DFT results

mBJ predicts that ZrCa2O2Se2 (I4/mmm) has a hole mass (harmonic mean over directions) of 0.539 m_e.

r2SCAN+rVV10 predicts that Sn2GeSSe5 (P3m1) (remark: doubtful: the gap is so narrow that the bands may be inverted) has a hole mass (harmonic mean over directions) of 0.565 m_e.